{"compound": "rhombohedral MgBe4SSe4", "space_group": "R3m, No. 160", "system": "(10-10) plane strained biaxially by +1%", "method": "PET-OMAD-S (machine-learned potential)", "energy relative to the unstrained cell [meV/atom]": 1.638, "mean in-plane stress, positive in tension [GPa]": 1.450}
{"compound": "rhombohedral K3TeO3F3", "space_group": "R3, No. 146", "system": "(0001) plane strained biaxially by -1.5%", "method": "SevenNet-l3i5+D3(BJ) (machine-learned potential)", "energy relative to the unstrained cell [meV/atom]": 1.579, "mean in-plane stress, positive in tension [GPa]": -0.980}
{"compound": "monoclinic W2TiS5Te", "space_group": "Cm, No. 8", "system": "(001) plane strained biaxially by +0.5%", "method": "PET-OMat-S+D3(BJ) (machine-learned potential)", "energy relative to the unstrained cell [meV/atom]": 0.322, "mean in-plane stress, positive in tension [GPa]": 0.524}
{"compound": "rhombohedral Cs3MoO3H3", "space_group": "R3, No. 146", "system": "+2% strain along the [1-100] axis, no transverse cell relaxation", "method": "PBEsol", "energy relative to the unstrained cell [meV/atom]": 0.745, "uniaxial stress, positive in tension [GPa]": 0.777}
{"compound": "Sc2Al3SiGe", "space_group": "P-1", "system": "+3% biaxial strain in the (001) plane", "method": "PET-OMat-S (machine-learned potential)", "energy relative to the unstrained cell [meV/atom]": 16.41, "mean in-plane stress, positive in tension [GPa]": 4.654}
{"compound": "bismuth-I", "system": "uniaxial strain ε = +1.5% along [11-20]", "method": "PBEsol", "energy relative to the unstrained cell [meV/atom]": 1.268, "uniaxial stress, positive in tension [GPa]": 0.786}
{"compound": "cubic BaRhSi", "space_group": "P213, No. 198", "system": "-3% biaxial strain in (110), no Poisson relaxation", "method": "r²SCAN", "remark": "doubtful", "energy relative to the unstrained cell [meV/atom]": 23.88}
{"compound": "trigonal TaNbW2Co8", "space_group": "P3m1, No. 156", "system": "-4.5% strain along the [1-100] axis, no transverse cell relaxation", "method": "PET-OMat-S (machine-learned potential)", "energy relative to the unstrained cell [meV/atom]": 34.53, "uniaxial stress, positive in tension [GPa]": -21.33}
{"compound": "monoclinic PbGe3O8", "space_group": "C2/m, No. 12", "system": "uniaxial strain ε = +0.8% along [010]", "method": "PBEsol", "energy relative to the unstrained cell [meV/atom]": 0.631, "uniaxial stress, positive in tension [GPa]": 2.479}
{"compound": "tetragonal strontium peroxide (SrO2)", "space_group": "I4/mmm, No. 139", "system": "uniaxial strain ε = +2% along [100]", "method": "PBEsol", "energy relative to the unstrained cell [meV/atom]": 2.390, "uniaxial stress, positive in tension [GPa]": 2.805}
{"compound": "monoclinic Pb2Zr3O8", "space_group": "C2/m, No. 12", "system": "(010) plane strained biaxially by +1.5%", "method": "PET-MAD-S 1.6 (machine-learned potential)", "energy relative to the unstrained cell [meV/atom]": 2.606, "mean in-plane stress, positive in tension [GPa]": 1.703}
{"compound": "CoNiSi4", "space_group": "Pmmn", "system": "-3% biaxial strain in the (100) plane", "method": "MACE-MPA-0 (machine-learned potential)", "energy relative to the unstrained cell [meV/atom]": 25.61, "mean in-plane stress, positive in tension [GPa]": -10.90}
{"compound": "high tridymite (silicon dioxide)", "system": "+2.4% shear deformation between [1-100] and [0001]", "method": "non-SCC DFTB (tight binding)", "energy relative to the unstrained cell [meV/atom]": 1.385, "shear stress [GPa]": 1.140}
{"compound": "rhombohedral Al3B4N7", "space_group": "R3m, No. 160", "system": "uniaxial strain ε = -0.5% along [11-20]", "method": "PET-MAD-S 1.6 (machine-learned potential)", "energy relative to the unstrained cell [meV/atom]": 0.254, "uniaxial stress, positive in tension [GPa]": -2.121}
{"compound": "HfSc2PdCu2Zn3", "space_group": "Amm2", "system": "+1.5% biaxial strain in the (001) plane", "method": "PET-OMat-S (machine-learned potential)", "energy relative to the unstrained cell [meV/atom]": 3.256, "mean in-plane stress, positive in tension [GPa]": 2.039}
{"compound": "tetragonal HfFeAl5", "space_group": "P4/mmm, No. 123", "system": "(110) plane strained biaxially by -3.6%", "method": "rMS-RPBEl", "energy relative to the unstrained cell [meV/atom]": 32.15, "mean in-plane stress, positive in tension [GPa]": -9.002}
{"compound": "RhCo7", "space_group": "Fm-3m", "system": "+4.5% biaxial strain in the (001) plane, other dimensions held", "method": "PBEsol", "energy relative to the unstrained cell [meV/atom]": 62.44, "mean in-plane stress, positive in tension [GPa]": 18.50}
{"compound": "rock-salt scandium mononitride", "space_group": "Fm-3m, No. 225", "system": "(001) plane strained biaxially by -0.5%", "method": "r²SCAN", "energy relative to the unstrained cell [meV/atom]": 0.974, "mean in-plane stress, positive in tension [GPa]": -2.407}
{"compound": "monoclinic TaTiW4", "space_group": "C2/m, No. 12", "system": "+1.6% strain along the [010] axis, no transverse cell relaxation", "method": "EAM (force field)", "energy relative to the unstrained cell [meV/atom]": 4.879, "uniaxial stress, positive in tension [GPa]": 5.840}
{"compound": "NiAs-type scandium monotelluride", "system": "+1.5% shear deformation between [1-100] and [11-20]", "method": "SevenNet-0 (machine-learned potential)", "energy relative to the unstrained cell [meV/atom]": 0.261, "shear stress [GPa]": 0.219}
{"compound": "zinc-blende cadmium telluride", "space_group": "F-43m, No. 216", "system": "+4.5% shear deformation between [001] and [110]", "method": "MACE-MPA-0+D3(BJ) (machine-learned potential)", "energy relative to the unstrained cell [meV/atom]": 3.838, "shear stress [GPa]": 0.780}
{"compound": "orthorhombic CoNi3Si4", "space_group": "Pmc21, No. 26", "system": "(001) plane strained biaxially by -1.5%", "method": "SevenNet-l3i5 (machine-learned potential)", "energy relative to the unstrained cell [meV/atom]": 2.755, "mean in-plane stress, positive in tension [GPa]": -2.413}
{"compound": "cubic CoRu2Sb", "space_group": "Fm-3m, No. 225", "system": "(111) plane strained biaxially by +3%", "method": "SevenNet-l3i5 (machine-learned potential)", "energy relative to the unstrained cell [meV/atom]": 19.86, "mean in-plane stress, positive in tension [GPa]": 7.083}
{"compound": "monoclinic Ge4SiC5", "space_group": "Cm, No. 8", "system": "uniaxial strain ε = +0.5% along [010]", "method": "r²SCAN", "energy relative to the unstrained cell [meV/atom]": 0.158, "uniaxial stress, positive in tension [GPa]": 0.955}
{"compound": "In5Ga3As5Sb3", "space_group": "R3m", "system": "-2.4% biaxial strain in the (0001) plane", "method": "r²SCAN", "energy relative to the unstrained cell [meV/atom]": 11.40, "mean in-plane stress, positive in tension [GPa]": -2.789}
{"compound": "monoclinic BaSrGeAs2", "space_group": "P21, No. 4", "system": "(001) plane strained biaxially by -0.75%", "method": "MACE-MPA-0 (machine-learned potential)", "energy relative to the unstrained cell [meV/atom]": 0.813, "mean in-plane stress, positive in tension [GPa]": -0.578}
{"compound": "tetragonal HfPdFeGa", "space_group": "I-4m2, No. 119", "system": "+2.4% shear deformation between [001] and [110]", "method": "PET-OMat-S (machine-learned potential)", "energy relative to the unstrained cell [meV/atom]": 1.776, "shear stress [GPa]": 1.536}
{"compound": "rhombohedral graphite (carbon)", "space_group": "R-3m, No. 166", "system": "uniaxial strain ε = +1% along [11-20]", "method": "rev-vdW-DF2", "energy relative to the unstrained cell [meV/atom]": 2.680, "uniaxial stress, positive in tension [GPa]": 9.936}
{"compound": "tetragonal Mg2SnS4", "space_group": "I-42m, No. 121", "system": "+3.6% biaxial strain in (100), no Poisson relaxation", "method": "SevenNet-0 (machine-learned potential)", "energy relative to the unstrained cell [meV/atom]": 13.21, "mean in-plane stress, positive in tension [GPa]": 2.053}
{"compound": "monoclinic La2Mo2C3", "space_group": "C2/m, No. 12", "system": "+3% biaxial strain in (100), no Poisson relaxation", "method": "r²SCAN", "energy relative to the unstrained cell [meV/atom]": 22.93, "mean in-plane stress, positive in tension [GPa]": 6.939}
{"compound": "tetragonal Ag5Cu3", "space_group": "I4mm, No. 107", "system": "uniaxial strain ε = -3% along [100]", "method": "EAM (force field)", "energy relative to the unstrained cell [meV/atom]": 2.580, "uniaxial stress, positive in tension [GPa]": -1.700}
{"compound": "trigonal Pt3SSe5", "space_group": "P31m, No. 157", "system": "uniaxial strain ε = +0.5% along [11-20]", "method": "vdW-DF3-opt1", "energy relative to the unstrained cell [meV/atom]": 0.127, "uniaxial stress, positive in tension [GPa]": 0.570}